Q: What does r2SCAN give for AuAgSn in Imm2?
A: The DOS within ~0.4 eV of EF is 0.347 states/eV per atom, the intraband plasma frequency ωp (isotropic average) is 7.020 eV and the orientation-averaged ρλ product is 11.12 10⁻¹⁶ Ω m².

Task: estimate the PBEsol result for Ge₇C in Pmm2.
Answer: DOS within ~0.2 eV of EF 0.071 states/eV per atom, polycrystalline shear modulus in the Voigt-Reuss-Hill approximation 55.54 GPa, VRH Young's modulus 135.5 GPa, Voigt-Reuss-Hill Poisson ratio ν_VRH 0.220, estimated Vickers hardness (empirical correlation) 8.386 GPa and polycrystalline P-wave velocity 5.304 km/s

Task: estimate the PBEsol result for CdIn₄As₄Se in R3m.
Answer: compression modulus 55 GPa

Q: What does PBEsol give for TaNbRuCu in P2/m?
A: The DOS within ~0.2 eV of EF is 0.775 states/eV per atom, the average band velocity magnitude at EF is 4.698 10⁵ m/s, the polycrystalline shear modulus in the Voigt-Reuss-Hill approximation is 68.70 GPa, the VRH Young's modulus is 187.2 GPa, the intraband plasma frequency ωp (isotropic average) is 6.092 eV and the orientation-averaged ρλ product is 7.405 10⁻¹⁶ Ω m².

Q: What does PBEsol+DMFT give for Zr₆MoSn in Pm3̄?
A: The maximum long-time d-shell magnetic moment in the paramagnetic phase is 0.303 μ_B, the max. d-shell μ_inst is 1.884 μ_B and the m*/m_band is 1.040.

Task: estimate the HISS result for LiNi2Au9 in P-3m1.
Answer: average volume per atom 16 A^3/atom

Q: What does HSE06 give for TlPF6 in R-3m (-0.8% biaxial strain in the (0001) plane)?
A: The calculated Eg (direct) is 7.401 eV.

Task: estimate the PBEsol result for Zn₂SiGeSb₄ in I4̄.
Answer: aggregate shear-wave velocity VS 2.374 km/s and Debye temperature from elastic constants 260.3 K

Task: estimate the PET-OMAD-S (machine-learned potential) result for LiCdBi in F4̄3m.
Answer: compression modulus 38 GPa

Task: estimate the rVV10 result for Ga₂Al₂Te₃Se₃ in Cm.
Answer: hole conductivity effective mass (directional harmonic mean) 0.283 m₀

Task: estimate the SevenNet-0 (machine-learned potential) result for Ba₂PbF₆ in Immm.
Answer: average volume per atom 20 A^3/atom

Q: What does PBEsol give for IrB in P6₃/mmc?
A: The DOS within ~0.2 eV of EF is 0.144 states/eV per atom, the intraband plasma frequency ωp (isotropic average) is 4.698 eV, the bare in-plane plasma frequency ωp,ab is 4.498 eV, the Drude plasma frequency for light polarized along c is 5.074 eV, the orientation-averaged ρλ product is 19.72 10⁻¹⁶ Ω m² and the basal-plane resistivity scaling figure of merit (ρ0λ) is 25.58 10⁻¹⁶ Ω m².

Q: What does PBEsol give for Bi4O7 in P-1 (remark: doubtful)?
A: The average high-frequency dielectric constant is 7.167 and the orientationally averaged refractive index in the long-wavelength limit is 2.677.

Q: What does AM05 give for ZrPbO₄ in I4₁/a (remark: doubtful: it includes the strain energy of another functional's geometry)?
A: The formation energy is -2.1 eV atom⁻¹.

Task: estimate the MACE-MPA-0 (machine-learned potential) result for MgMn₂Hg₂Te₅ in Imm2 (remark: not the ground state).
Answer: formation energy -0.3 eV atom⁻¹

Q: What does HSE06+BSE give for rock-salt ZnO (-1.5% uniaxial strain along [111])?
A: The BSE refractive index at 589 nm is 2.207.
In experiments on unstrained ZnO (zincite, P63mc), the refractive index is 2.013 (at 589 nm).

Task: estimate the r2SCAN result for Nb2Pd in I4/mcm.
Answer: calculated bandgap 0.0 eV

Task: estimate the r2SCAN+D3(BJ) result for Nb₄S₃Se₅ in P3m1 (-1.2% uniaxial strain along [1-100]).
Answer: DOS within ~0.4 eV of EF 0.699 states/eV per atom, total energy per atom referenced to zero strain 1.296 meV per atom and applied uniaxial stress (σ > 0 for tension) -1.709 GPa

Task: estimate the PBEsol result for YRhAuAg in Pmmm.
Answer: lowest zone-center optical phonon frequency (negative if imaginary) 103.1 cm^-1, electron-phonon mass enhancement parameter λ 0.067 and electronic mean free path at room temperature 62.90 nm

Q: What does MACE-MPA-0 (machine-learned potential) give for VMo₂Mn in F4̄3m?
A: The average volume per atom is 14 A^3/atom.

Q: What does PBEsol give for La2YMg in Pmmm?
A: The formation energy is 0.0 eV atom⁻¹.

Q: What does WC give for MgCd2S2Se in Imm2?
A: The calculated Eg (direct) is 1.277 eV.

Q: What does r2SCAN give for CaCd2Zn2S5 in R3m?
A: The calculated bandgap is 1.8 eV.

Q: What does HISS give for KGaS₂ in I4/mcm?
A: The me* is 0.42 m₀.

Task: estimate the HSE06 result for CaAu₂ in Imma.
Answer: lowest zone-center optical phonon frequency (negative if imaginary) 42.29 cm^-1

Task: estimate the PBEsol+D3(BJ)+SOC result for BaMgPH in P6₃mc (-1% biaxial strain in the (0001) plane) (remark: without LO-TO splitting).
Answer: highest phonon wavenumber at q = 0 (without LO–TO splitting) 1170 cm^-1

Task: estimate the DSH result for KAlTe₂ in C2 (on the lattice of KAlSe2).
Answer: calculated bandgap 3.0 eV

Q: What does LDA give for WInO₄ in Cmmm (+3% biaxial strain in the (001) plane)?
A: The DOS within ~0.2 eV of EF is 0.234 states/eV per atom, the total energy per atom referenced to zero strain is 20.42 meV per atom and the average of the two in-plane principal stresses (tension taken as positive) is 9.417 GPa.

Q: What does r2SCAN give for Rb2SCl6 in Fm-3m (+0.5% uniaxial strain along [111])?
A: The lowest zone-center optical phonon frequency (negative if imaginary) is 52.71 cm^-1, the average high-frequency dielectric constant is 3.442, the orientationally averaged refractive index in the long-wavelength limit is 1.855 and the refractive index difference ne − no is -0.005.

Q: What does DD-RSH-CAM give for ZrGeC₂ in P3m1?
A: The calculated bandgap is 1.8 eV.

Task: estimate the r2SCAN result for MgHg₄STe₄ in I4̄m2 (-0.75% biaxial strain in the (001) plane).
Answer: total energy per atom referenced to zero strain 0.452 meV per atom and average of the two in-plane principal stresses (tension taken as positive) -0.294 GPa

Task: estimate the r2SCAN result for Rb₄HCl₃ in Cmmm (at 8 GPa).
Answer: lowest zone-center optical phonon frequency (negative if imaginary) -28.58 cm^-1, average high-frequency dielectric constant 2.624 and orientationally averaged refractive index in the long-wavelength limit 1.620